Simulation summary

Sn$_{2}$Ge$_{4}$Se$_{2}$Te$_{3}$S [Cm, No. 8] by HSE06 (remark: doubtful: the cell and its end members may not have kept one structure) => energy relative to the composition-weighted average of SnGe$_{2}$SeTe$_{2}$ and SnGe$_{2}$SeS$_{2}$ in their P3m1 forms 14.65 meV per atom